Computed values

At the DFT-PBEsol level, the neutral indium vacancy (site 4 of 4) in ordered In2S1.5Se1.5 (space group Cm, #8) (30-atom host supercell, chemical potentials taken from the elemental phases) shows a formation energy of 3.22 eV.
At the r2SCAN+rVV10 level, neutral lithium in an interstitial position in BeCdGe2As4 (space group I-4, #82) (32-atom host supercell, chemical potentials taken from the elemental phases) (remark: doubtful: it includes the strain energy of another functional's geometry) shows a formation energy of -0.07 eV.
At the DFT-HSE06 level, a neutral H interstitial in Zr2N (space group P-3m1) (27-atom cell, N-rich) (remark: doubtful: it includes the strain energy of another functional's geometry) shows a formation energy of -1.29 eV.
According to mBEEF, a neutral N interstitial in HC2N3 (space group Cmc21) (48-atom cell, from the pure elements) (remark: doubtful: it includes the strain energy of another functional's geometry) has a formation energy of 7.53 eV.
At the MACE-MPA-0 (machine-learned potential) level, a neutral N vacancy (next to 2 Ti and 4 Zr) in Zr2TiN2 (space group C2/m) (30-atom cell, from the pure elements) shows a formation energy of 3.85 eV.
According to DFT-PBEsol, the neutral rhodium vacancy (11-fold site) in Rh3Al4 (space group R-3m, #166) (28-atom simulation cell, Rh-rich chemical potentials) has a formation energy of 2.21 eV.
According to WC, neutral yttrium on the platinum site in La2YPt2 (space group P4/mbm, #127) (30-atom host supercell, chemical potentials taken from the elemental phases) (remark: doubtful: it includes the strain energy of another functional's geometry) has a formation energy of 3.37 eV.
At the DFT-PBEsol level, neutral copper on the tin site (5-fold site) in Au2CuSn4 (space group C2/m, #12) (28-atom host supercell, chemical potentials taken from the elemental phases) shows a formation energy of 1.31 eV.
At the vdW-DF level, a neutral Cd interstitial in Cd4OF6 (space group P42/nmc) (44-atom cell, from the pure elements) (remark: doubtful: it includes the strain energy of another functional's geometry) shows a formation energy of 2.57 eV.
At the r2SCAN+rVV10 level, a neutral Ba interstitial in Ba3Fe2O5Te (space group P4/mmm) (33-atom cell, from the pure elements) (remark: not the ground state; doubtful: it includes the strain energy of another functional's geometry) shows a formation energy of 2.59 eV.
According to DFT-r2SCAN, the neutral copper vacancy in PdAu3Cu2In3 (space group P-62m, #189) (27-atom host supercell, chemical potentials taken from the elemental phases) has a formation energy of -0.18 eV.
At the r2SCAN+D3(BJ) level, a neutral W vacancy (site 1 of 3) in NbW3S3Se5 (space group Cm) (24-atom cell, from the pure elements) (remark: doubtful: the cell, or its vacuum, may be too small for this result) shows a formation energy of 5.23 eV.
At the BEEF-vdW level, neutral nitrogen in an interstitial position in Mo3MnGa2C2 (space group P3m1, #156) (32-atom host supercell, chemical potentials taken from the elemental phases) (remark: doubtful: it includes the strain energy of another functional's geometry) shows a formation energy of 1.11 eV.
According to PET-OMat-S (machine-learned potential), a neutral phosphorus self-interstitial in BaYPt2P2 (space group P-3m1, #164) (24-atom host supercell, chemical potentials taken from the elemental phases) has a formation energy of 1.30 eV.
According to r2SCAN+SOC, neutral hafnium on the palladium site (next to 1 Ag, 5 Hf and 4 Pd) in Hf2Pd3Ag (space group P4mm, #99) (24-atom host supercell, chemical potentials taken from the elemental phases) (remark: doubtful: it includes the strain energy of another functional's geometry) has a formation energy of 2.70 eV.
At the r2SCAN+D3(BJ)-ATM level, the neutral aluminum vacancy (site 2 of 2) in Sr3Al2Hf3O12 (space group R3, #146) (40-atom host supercell, chemical potentials taken from the elemental phases) (remark: doubtful: it includes the strain energy of another functional's geometry) shows a formation energy of 11.89 eV.
According to r2SCAN+rVV10, neutral nickel on the titanium site in Ti2NiZn5 (space group I4/mmm, #139) (32-atom host supercell, chemical potentials taken from the elemental phases) has a formation energy of 0.13 eV.
According to SevenNet-l3i5 (machine-learned potential), a neutral O interstitial in Ba3CaTe4 (space group Cmmm) (32-atom cell, from the pure elements) has a formation energy of -1.52 eV.
At the DFT-HSE06 level, the neutral chlorine vacancy (next to 3 Mg) in MgAgCl3 (space group P2_1/m, #11) (40-atom host supercell, chemical potentials taken from the elemental phases) (remark: doubtful: it includes the strain energy of another functional's geometry) shows a formation energy of 4.77 eV.
At the r2SCAN+D3(BJ)+SOC level, the neutral germanium vacancy (site 1 of 3) in Ca2Pt3PdGe4 (space group P-4m2, #115) (30-atom host supercell, chemical potentials taken from the elemental phases) (remark: doubtful: it includes the strain energy of another functional's geometry) shows a formation energy of 1.47 eV.
At the r2SCAN+SOC level, the neutral silicon vacancy (site 2 of 6) in Si6CGe5 (space group Pm, #6) (24-atom host supercell, chemical potentials taken from the elemental phases) (remark: doubtful: it includes the strain energy of another functional's geometry) shows a formation energy of 2.51 eV.
According to DFT-r2SCAN, the neutral palladium vacancy in ScPdZn4 (space group F-43m, #216) (24-atom host supercell, chemical potentials taken from the elemental phases) (remark: doubtful) has a formation energy of 2.03 eV.
At the DFT-PBEsol level, a neutral selenium self-interstitial in ordered Mg0.2Zn0.8Se (space group I-4, #82) (30-atom host supercell, chemical potentials taken from the elemental phases) shows a formation energy of 1.74 eV.
At the DFT-HSE06 level, a neutral O vacancy (site 2 of 2) in 4H-BaCrO3 (space group P63/mmc) (40-atom cell, from the pure elements) (remark: not the ground state; doubtful: it includes the strain energy of another functional's geometry) shows a formation energy of 1.33 eV.